Calculated properties

CuMgRuSc in F-43m, No. 216 was studied in BEEF-vdW, where its heat of formation equals -0.26 eV/atom.
BaCaNi in P21/m was studied in PBEsol+DMFT, where its maximum long-time d-shell magnetic moment in the paramagnetic phase equals 0.085 μB, its instantaneous d-shell moment (maximum over sites) equals 0.887 μB and its quasi-particle mass in units of the bare band mass equals 1.151.
Within r²SCAN, Sc3Cu2Al in P4/mmm is found to have a cell volume per atom of 17.8 Å3/atom.
Gd3MoO6 in R-3, No. 148 was studied in PBEsol+SOC (remark: doubtful), where its maximum site-projected spin moment equals 6.694 μB and its largest single-atom μ_orb (magnitude) equals 0.081 μB.
In2S5Sn in P1, No. 1 was studied in HISS, where its cell volume per atom equals 30.0 Å3/atom.
Within GGA-PBEsol, Cu5SbY in P4/mmm, No. 123 is found to have a min. optical phonon freq. at Γ (imag. as negative) of -50.93 cm-1.
Al3Rh2Ru in P4/mmm, No. 123 was studied in PET-OMat-S (machine-learned potential), where its modulus of rigidity (Hill average) equals 110.6 GPa, its polycrystalline Young's modulus (Hill) equals 278.1 GPa, its c11 equals 340.7 GPa, its c12 equals 113.1 GPa, its c13 equals 117.9 GPa and its c33 equals 343.9 GPa.
Sn5Ge2Si3 in R3m (at 3 GPa) was studied in rev-vdW-DF2, where its density of states within about 0.2 eV of the Fermi energy equals 0.178 states/eV per atom.